{"compound": "tetragonal Ir2CoAl4", "space_group": "P4/mmm", "method": "MACE-MPA-0 (machine-learned potential)", "shear modulus (Hill average) [GPa]": 81.21, "Young's modulus (Hill average) [GPa]": 210.9, "elastic constant C11 [GPa]": 308.3, "elastic constant C12 [GPa]": 89.57, "elastic constant C13 [GPa]": 124.5, "elastic constant C33 [GPa]": 275.1}
{"compound": "rock salt cadmium telluride", "system": "biaxially strained by +0.75% in the (110) plane", "measured": "unstrained CdTe (cubic, F-43m): density 5.86 g/cm³", "method": "r2SCAN meta-GGA", "density [g/cm³]": 7.021, "mean distance to the nearest neighbour [Å]": 3.043, "shortest distance from Cd to its first shell of neighbours [Å]": 3.043, "longest distance from Cd to its first shell of neighbours [Å]": 3.065, "strain normal to the (110) plane [%]": -0.693}
{"compound": "BaSrCuAsO", "space_group": "P-1", "method": "SevenNet-0+D3(BJ) (machine-learned potential)", "formation energy [eV per atom]": -1.43}
{"compound": "trigonal InGa4AlN6", "space_group": "P3", "method": "HSE12s", "reflectance at 589 nm [%]": 15.01, "refractive index at 589 nm": 2.265, "extinction coefficient at 589 nm": 0.000, "refractive index at 193 nm": 2.768, "extinction coefficient at 193 nm": 0.701}
{"compound": "tetragonal BaMn2Al2", "space_group": "I4/mmm", "system": "in the BaMn2Sn2 lattice", "method": "PBEsol+DMFT", "largest lasting moment of a d shell in the paramagnet [μB]": 3.639, "largest instantaneous moment of a d shell [μB]": 3.751}
{"compound": "monoclinic W5Te8", "space_group": "C2/m", "system": "in the Cr5Te8 lattice", "method": "r2SCAN meta-GGA", "density of states within about 0.4 eV of the Fermi level [states/eV per atom]": 0.618}
{"compound": "trigonal CsCdBiBr6", "space_group": "P312", "method": "PET-OMAD-S (machine-learned potential)", "elastic constant C44 [GPa]": 4.83, "Poisson's ratio (Hill average)": 0.336, "longitudinal speed of sound in a polycrystal [km/s]": 2.089, "transverse speed of sound in a polycrystal [km/s]": 1.037, "elastic Debye temperature [K]": 100.9}
{"compound": "tetragonal Ti4N3", "space_group": "I4/mmm", "method": "v2-sregTM", "reflectance at 589 nm [%]": 56.48, "refractive index at 589 nm": 2.637, "extinction coefficient at 589 nm": 3.318, "refractive index at 193 nm": 2.047, "extinction coefficient at 193 nm": 1.790}
{"compound": "monoclinic SnSiO4", "space_group": "Cc", "system": "+1.5% shear, axes [001] and [010]", "method": "rigid-ion Morse (force field)", "remark": "doubtful: it relaxed to a cell whose proportions differ from the given one's by over 8%", "energy relative to the unstrained cell [meV/atom]": -0.094, "shear stress [GPa]": -0.118}
{"compound": "tetragonal WCo2Ni", "space_group": "P4/mmm", "method": "BEEF-vdW", "formation energy [eV per atom]": 0.01}
{"compound": "trigonal Zr2HfS2Se4", "space_group": "P3m1", "method": "HSE06 hybrid DFT", "theoretical smallest direct gap [eV]": 1.732, "median energy of the optical transitions [eV]": 4.496}
{"compound": "tetragonal SrMnSi", "space_group": "P4/nmm", "method": "HSE06 hybrid DFT", "remark": "doubtful: it includes the strain energy of another functional's geometry", "formation energy [eV per atom]": -0.09}